Calculated properties

Calculations on a short-circuited bottom SrRuO₃(001) (SrO-terminated) / tetragonal P4mm BaTiO₃(001) / top Ag(001) capacitor (17 cation planes thick, ending in TiO2, cubic perovskite SrRuO3 and fcc Ag strained to fit the film, abrupt single-domain model, polarized away from the top interface, at the interface that the polarization points toward) with r2SCAN+rVV10 (remark: not checked against measurements) yield a number of contacts from film Ti to electrode O, normalized by interface area of 6.4 per nm², a smallest interatomic separation between film-side Ti and electrode-side O of 1.81 Å, a ⟨d⟩ of Ti(film)–O(electrode) contacts of 1.81 Å, a number of contacts from film O to electrode Sr, normalized by interface area of 25.4 per nm², a smallest interatomic separation between film-side O and electrode-side Sr of 2.85 Å and a ⟨d⟩ of O(film)–Sr(electrode) contacts of 2.85 Å.

With r2SCAN with a full core hole, we obtain for an O atom (neighbours Ga at 1.86 Å (which has 4 O), Ga at 1.87 Å (3 O), In at 2.27 Å (6 O); 2.2 Å from the defect) at an O vacancy (charge 0; the missing O was bonded to 1 In and 2 Ga; nearest metals Ga at 1.2 Å, In at 2.2 Å, Ga at 2.6 Å, Ga at 2.8 Å and Ga at 3.5 Å) in non-crystalline In-Ga oxide of metal composition In:Ga = 1:2 (1 eV broadening, energies calibrated against the measured ZnO peak) (remark: not checked against measurements; a learned potential made the glass) an O K-edge absorption cross section at the 1st of 3 peaks of 1.11 Mb, an oxygen K-edge photoabsorption cross section at peak 2 of 3 of 0.97 Mb and an oxygen K-edge X-ray absorption cross section at peak 3 of 3 of 0.65 Mb.

Calculations on a freestanding 0.38-nm-thick (111)-oriented thin film of TaN in No. 225 (3-layer slab, Ta-terminated on both sides) with PBEsol on rescaled r2SCAN geometries (remark: this method missed its lab check on elements' work functions) yield a WF of 4.90 eV.

Calculations on Ti on Al's site in wurtzite AlN in P63mc (charge -1, spin 1, about C3v symmetry, nucleus: Al with 4 N at 1.83 to 1.90 Å, 3.15 Å from the atom with the most spin, mean of 6 alike) with HSE06 (remark: the isotropic part lacks core polarization) yield an isotropic ²⁷Al HFCC of 8.28 MHz and a b(²⁷Al) = (A_∥ − A_iso)/2 of 0.66 MHz.

Calculations on an ordered monolayer of the sulfonic acid C18H38O3S (R-SO3H → RSO3* + ½ H2, R = octadecyl) on pristine Ir(111) (molecular coverage 3.93 nm⁻², 1 per periodic cell) with rev-vdW-DF2 (remark: not checked against measurements) yield a surface work function prior to functionalisation of 5.78 eV.

With ωB97M-V/SMD//B3LYP-D4, we obtain for the first transition state for aqueous cleavage of the Al-O bond in AlCl₂(H₂O)-OAl(OH)₂(H₂O), a cluster model of Al₂O₃, by H₂O₂ with its O-O bond intact (3 further explicit waters, etchant at 1 mol/L, a path on which the metal first binds the new group; at this point: Al-O forms and H transfer) a Wiberg bond index (WBI) for the Al-O bond to the departing group of 0.47, a central Al atomic charge (IAO) of 1.22 e, an IAO partial charge of the leaving oxygen atom of -0.88 e and a WBI(Al–O, forming) of 0.13.

With HISS, we obtain for an O vacancy close to the interface of polar 4H-SiC surfaces with nitrided SiO₂ (5.6 Å into the amorphous SiO2 from interface 1, the Si face, (0001), of 4H-SiC against nitrided SiO2, total charge 0, reaction: Si-Si + HF → Si-F + H-Si) (remark: one path at one site in one model; an end point may not be fully relaxed; may include a change elsewhere in the stack; more than one step, with one saddle converged; not checked against measurements) a transition-state energy relative to the isolated neutral site and gas-phase HF of 1.42 eV.

Calculations on the reaction N2H4* → NH2NH* + H* on Rh(211) precovered with 1.7 hfac per nm² (1.78 nm² cell, hfac: hexafluoroacetylacetonate) with RPBE//rev-vdW-DF2 (remark: the layer has a lower arrangement that the search missed; the barrier may be too high, as the path starts above the reactants' lowest state; the layer rearranges into a higher form than its reference, and a lower one may exist; the search may have missed a lower arrangement of the layer; the clean surface's cell may differ in width) yield a transition-state destabilisation relative to the clean surface, both energies referenced to the gas (positive = less stable) of 0.33 eV.

Calculations on a Ga atom (bonded to 4 O; to 5 O without the defect; 2.49 Å from the defect) at an O vacancy holding two H (charge 0; as two H on metals; the missing O was bonded to 1 In, 1 Ga and 2 Zn; nearest metals In at 2.1 Å, Zn at 2.1 Å, Zn at 2.1 Å, Ga at 2.5 Å and Zn at 3.4 Å) in amorphous oxide with a metal composition of In:Ga:Zn = 1:1:2 with r2SCAN (remark: not checked against measurements; a learned potential made the glass; with the core hole its sign may differ) yield an initial-state Ga 1s core-level shift (CLS) from the mean Ga binding energy in the defect-free film of 0.55 eV and a defect-induced initial-state shift in the Ga 1s binding energy of the same atom of 0.13 eV.

Calculations on a Si atom (bonded to 2 O at 1.63 to 1.66 Å and 2 Si at 2.37 to 2.43 Å; 3.8 Å from the defect's centre; 2.1 Å into the Si from the interface) at a Si vacancy (charge 0; 2.1 Å into the Si from the interface) in a stack of 1.5% biaxially tensile-strained SiO₂/Si(001) stack with PBEsol ΔSCF on HSE06 geometries (remark: atoms' shifts narrowly missed their lab check; one small model of the interface; atoms move off their sites; the frozen core made Si's shifts 12% too large in test molecules) yield a ΔE_B(Si 2p) relative to the same atom in the defect-free system of 0.82 eV, an initial-state Si 2p binding energy shift relative to the same atom in the defect-free structure of 0.56 eV and a contribution of final-state screening to the silicon 2p XPS shift compared with the same atom without the defect of 0.26 eV.

With HISS, we obtain for the Y_Zr–V_O center in ordered Hf₀.₅Zr₀.₅O₂ in No. 7 (O site, CN = 1 Hf + 2 Zr, ⟨d⟩ = 2.11 Å, M = 1 μB (q = 0) and 0 μB (q = -1), metastable geometry for q = -1) (remark: the pair isn't bound at some charges; this method missed its lab check) a (0/-) acceptor level above the valence band of 5.12 eV and a (0/-) acceptor level below the conduction band of 1.38 eV.

Calculations on acetylacetone (enol) adsorbed on graphite(0001) (coverage 0.77 × 10¹⁴ cm⁻², molecular state) with r2SCAN+rVV10 yield a shortest nonbonded H···C distance between adsorbate H and surface C of 2.82 Å.